We ran r²SCAN on LiNd3SiS7 (P63) and found that its m_h (∥ ab) is 4.2 m_e and its m*_h,∥c is 0.41 m_e.